formula  symmetry  functional  gold 5d density of states at the Fermi energy per eV per gold atom  zinc 3d density of states at the Fermi energy per eV per zinc atom  gallium 4s density of states at the Fermi energy per eV per gallium atom  gallium 4p density of states at the Fermi energy per eV per gallium atom
Au4Zn3Ga  I4/mmm  r2SCAN meta-GGA  0.056  0.004  0.13  0.30